{"formula": "e + As(SH)3 → SH + As(SH)2+ + 2e (dissociative ionization, gas phase)", "xc": "r2SCAN-D4//ωB97X-D3(BJ)", "remark": "not checked against measurements", "thermodynamic energy threshold E_thr at 0 K [eV]": 9.77}
{"formula": "α-cristobalite SiO2(101) with 4.9 single silanols per nm²", "case": "reaction O-AlEt2* + H2O → O-AlEt(OH)* + C2H6 (co-reactant's ligand exchange; following O-H* + AlEt3 → O-AlEt2* + C2H6; the grafted Al is bonded to one O and one OH of the surface), 1.63 nm² cell", "xc": "rev-vdW-DF2//r2SCAN+rVV10", "remark": "r2SCAN+rVV10 missed its lab check on barriers", "surface reaction barrier from the adsorbed reactant, E_act [eV]": 0.65, "ΔE‡ measured from the infinitely separated reactants [eV]": -0.27, "activation energy of the reverse reaction starting from the adsorbed products [eV]": 1.08}
{"formula": "Gd_Ga at the 180° (10-10) domain wall in wurtzite GaN", "case": "the zigzag inversion boundary IDB*, charge 0, one defect per 99 Å² of wall, wall moving held flat", "xc": "r2SCAN+rVV10", "remark": "not checked against measurements", "domain-wall step barrier through the defect, easier direction [eV]": 3.390, "energy barrier for the DW to step through the point defect, hard direction of motion [eV]": 3.615, "Ea for domain-wall motion past the defect (overall, easy direction) [eV]": 3.565, "maximum cumulative energy rise as the domain wall passes the defect, harder direction [eV]": 3.615, "domain-wall motion barrier without the defect, for the same wall area [eV]": 3.439}
{"formula": "monoclinic hafnia", "case": "N(O) defect, on the O site with 3 Hf neighbours at a mean 2.08 Å, net spin 1 μB at charge +2 and 0 μB at charge +1, in a metastable form at charge +2", "xc": "DD-r2SCAN", "remark": "one charge is never the lowest (negative U); such values missed their lab check", "PL band width W(0 K) for electron capture by the +2 state [eV]": 0.59}
{"formula": "pristine W(100)", "case": "one impact of a neutral 25 eV He atom, incident along the normal, on a line that passes 1.41 Å from W at the top and 1.74 Å from W at the top, slab at 0 K, depths below the host's highest atom, negative above it", "xc": "r2SCAN molecular dynamics", "remark": "one trajectory, not a mean", "kinetic energy of the projectile at t = 12.4 fs [eV]": 10.14, "kinetic energy of the projectile at t = 13.4 fs [eV]": 4.62, "kinetic energy of the projectile at t = 21.9 fs [eV]": 7.62, "kinetic energy of the projectile at t = 29.8 fs [eV]": 18.47, "kinetic energy of the projectile at t = 34.1 fs [eV]": 19.96, "kinetic energy of the projectile at t = 40.3 fs [eV]": 20.25}
{"formula": "monoclinic IGZO (InGaZnO4)", "sg": "P2/m, monoclinic", "case": "F(O)-F(i) associate, Ga and Zn ordered in rows, charge +1, spin 1/2, on the O site with 2 Ga and 2 Zn at a mean 1.99 Å, about C1 symmetry, nucleus: In with 6 O at 2.16 to 2.23 Å, 5.15 Å from the atom with the most spin", "xc": "DD-PBE0 on HSE06 geometries", "¹¹⁵In nuclear quadrupole coupling constant [MHz]": 188, "net spin within the atom's Voronoi cell [electrons]": -0.001}
{"formula": "CH2N(ads) → HCN(ads) + H(ads) on the Ru(0001) surface", "xc": "optB88-vdW//rev-vdW-DF2", "remark": "not checked against measurements", "reaction energy at infinite separation of the adsorbed species [eV]": 0.24}
{"formula": "cubic rhodium metal (Rh)", "sg": "Fm-3m, cubic", "case": "free-standing 0.66 nm thick (111) film, 3 atomic layers, with 8 Cl atoms/nm² adsorbed in an ordered layer on the top face", "xc": "PBEsol on rescaled r2SCAN geometries", "density of states at the Fermi energy per conductor atom [states/(eV atom)]": 1.47}
{"formula": "alpha-aluminum oxide", "case": "N(O) defect, in its lowest form at each charge", "xc": "HSE06", "remark": "the supercell may bias an open shell's anisotropy; not checked against measurements", "ΔEf (q = 0) at a hydrostatic volume change ΔV/V0 = -1.5% [meV]": 57, "ΔEf (q = 0) at a hydrostatic volume change ΔV/V0 = +1.5% [meV]": -56, "formation energy at -2% (001) biaxial strain relative to the unstrained crystal, q = 0 [meV]": 116, "formation energy at +2% (001) biaxial strain relative to the unstrained crystal, q = 0 [meV]": -127, "formation enthalpy change of the defect in charge state 0 with uniaxial loading along [100] to -1% strain, preferred orientation [meV]": 10, "formation enthalpy change of the defect in charge state 0 with uniaxial loading along [100] to +1% strain, preferred orientation [meV]": -43}
{"formula": "gas-phase abstraction pathway from SiHCl3 + H to SiCl3 + H2", "xc": "ωB97M-V//ωB97X-D3(BJ)", "enthalpy of reaction at 298 K [kJ mol⁻¹]": -42.9, "Gibbs free energy of reaction at 100 °C and 1 bar [kJ mol⁻¹]": -51.0, "Gibbs free energy of reaction at 200 °C and 1 bar [kJ mol⁻¹]": -53.1, "Gibbs free energy of reaction at 300 °C and 1 bar [kJ mol⁻¹]": -55.3, "Gibbs free energy of reaction at 400 °C and 1 bar [kJ mol⁻¹]": -57.4}
{"formula": "gallium arsenide (GaAs)", "case": "Cu(Ga) defect, in its lowest form at each charge", "xc": "HSE06", "algebraically smallest eigenvalue of Pij, the elastic dipole tensor, in the 0 charge state (positive if the crystal expands) [eV]": -4.2, "middle principal value of the elastic dipole tensor Pij at q = 0 (positive = expands the crystal) [eV]": -4.2, "highest principal component of the elastic dipole tensor, P_max (charge state 0, positive for expansion of the host) [eV]": 2.4}
{"formula": "Br adatom on a freestanding 2H-MoS2 monolayer", "xc": "r2SCAN+rVV10 + SOC", "remark": "such values missed their lab check", "(1+/0) thermodynamic transition level above the valence band edge [eV]": 0.12, "(1+/0) thermodynamic transition level below the conduction band edge [eV]": 1.61, "ε(+1/0) vs. vacuum [eV]": -6.01, "(0/1−) thermodynamic transition level above the valence band edge [eV]": 1.24, "(0/1−) thermodynamic transition level below the conduction band edge [eV]": 0.49, "ε(0/-1) vs. vacuum [eV]": -4.88}
{"formula": "rearranged form of bare β-Ga2O3(010)", "case": "recoil ejection of O from the surface, kick along the outward normal to the O atom, which has 2 O-Ga bonds to the surface and is outermost, 1.37 nm² cell at 0 K, one trajectory after a recoil of 8.276 eV", "xc": "r2SCAN molecular dynamics", "force on O at 73.04 fs (positive back toward the surface) [eV/Å]": 0.39}
{"formula": "reaction cyclo[CH(Si)CHCHCHCH]* → (Cp)* + Si* on Si-terminated IrSi(011) (axes b < a < c)", "xc": "r2SCAN+rVV10//rev-vdW-DF2", "remark": "the same calculation in rev-vdW-DF2 missed its lab check", "activation energy (Ea) relative to the adsorbed reactant state [eV]": 0.49}
{"formula": "orthorhombic Ba1 Li2 Si1", "sg": "Pmmn, orthorhombic", "case": "r2SCAN structure, axes a < c < b", "xc": "PBEsol", "(ρ₀λ)_a, constant mean free path [×10⁻¹⁶ Ω m²]": 83.3, "b-axis ρ₀λ figure of merit in the constant-mean-free-path approximation [×10⁻¹⁶ Ω m²]": 153, "(ρ₀λ)_c, constant mean free path [×10⁻¹⁶ Ω m²]": 146, "ρλ product (constant mean free path, from the direction-averaged conductivity) [×10⁻¹⁶ Ω m²]": 118}
{"formula": "rutile SnO2", "sg": "P42/mnm", "case": "N on O's site next to Ta on Sn's site, charge 0, atom: Sn with 1 N at 2.06 Å and 5 O at 2.06 to 2.09 Å, 2.1 Å from the defect", "xc": "r²SCAN", "ground-state Bader charge of Sn [e]": 2.52, "Sn Bader charge variation ΔQ with respect to the perfect lattice [e]": -0.06}
{"formula": "one Ru atom on free-standing pristine monolayer 1H-WS2", "xc": "HSE06+rVV10 on r2SCAN+rVV10 geometries", "remark": "not checked against measurements; assumes that the spin changes freely", "energy barrier for passing through the monolayer from the landing site [eV]": 4.00}
{"formula": "Si4O5N2 on Si(001)", "case": "Si atom (bonded to 2 O at 1.62 to 1.66 Å and 2 Si at 2.43 to 2.48 Å; 4.4 Å from the defect's centre; 0.5 Å into the Si from the interface) at interstitial H (charge +1; 0.9 Å into the Si from the interface) in a stack", "xc": "HSE06 ΔSCF", "remark": "atoms' shifts narrowly missed their lab check; one small model of the interface; the frozen core made Si's shifts 12% too large in test molecules", "Si 2p core-level shift relative to the same atom in the defect-free structure [eV]": 0.28}
{"formula": "unimolecular decomposition of the isolated, weakly bound SeO(OH)2⁻ complex to SeO(OH)⁻ and OH", "xc": "ωB97M-V//ωB97X-D3(BJ)", "remark": "not checked against measurements", "dissociation energy at 0 K [eV]": 3.21}
{"formula": "amorphous Ta2O5 with 4.7 OH/nm²", "case": "reaction O-H* + HfCp2Me2 → O-Hf(C5H5)Me2* + CpH (HfCp2Me2 = bis(cyclopentadienyl)dimethylhafnium), 1.27 nm² cell, gas at 10 Pa", "xc": "transition-state theory on ωB97M-V//r2SCAN+rVV10", "remark": "r2SCAN+rVV10 missed its lab check on sticking probabilities; one patch of a glass that a learned potential made; the slab has a lower form; with estimated vibrations", "log10(k/s⁻¹) from the adsorbed state at 250 °C": -2.3}
{"formula": "h-BN-like Al0.67Sc0.33N with 4.17% La substitution on the cation sublattice, layers constrained to be planar", "case": "stress-free, one quasi-random Al30Sc16La2N48 cell", "xc": "r²SCAN", "remark": "not checked against measurements", "lattice parameter a [angstrom]": 3.470, "unit-cell dimension along the c axis [angstrom]": 4.384}
{"formula": "amorphous ternary oxide containing indium and zinc in a mole ratio of 2 to 1", "case": "O atom (neighbours In at 2.13 Å (which has 5 O), In at 2.22 Å (5 O), In at 2.25 Å (5 O), In at 2.31 Å (6 O); 2.76 Å from the defect) at an O vacancy (charge +2; the missing O was bonded to 3 In; nearest metals In at 2.2 Å, In at 2.2 Å, In at 2.8 Å, In at 3.3 Å and In at 3.6 Å)", "xc": "HSE06 on r2SCAN geometries", "remark": "such values missed their lab check; a learned potential made the glass; includes a lasting rearrangement of the glass", "oxygen-17 quadrupolar coupling C_Q [MHz]": 2.82, "η (EFG)": 0.83}
{"formula": "reaction NH* → H* + N* on Al/Ni-terminated NiAl(110) precovered with 10.7 O per nm²", "case": "0.94 nm² cell", "xc": "optB88-vdW//rev-vdW-DF2", "remark": "the same calculation in rev-vdW-DF2 missed its lab check on clean surfaces' barriers; the surface itself rearranges", "transition-state energy relative to the separately adsorbed products [eV]": 1.11, "ΔETS relative to the clean surface (gas-phase reference for both) [eV]": -0.47}
{"formula": "isolated neutral F–Ti atom pair", "case": "lowest electronic state found, classical scattering by the repulsive part of the potential, by centre-of-mass energy", "xc": "scalar-relativistic LDA", "remark": "not checked against measurements", "σm at 100 eV [Å²]": 2.11, "σm at 300 eV [Å²]": 1.24, "σm at 1000 eV [Å²]": 0.611, "σm at 3000 eV [Å²]": 0.254}